tetragonal Fe2 Np1 Si2 [I4/mmm, #139]; N12; density of states within about 0.2 eV of the Fermi level 1.646 states/eV per atom; spin polarisation near the Fermi level 61.18 %; largest spin moment on one atom 3.199 μB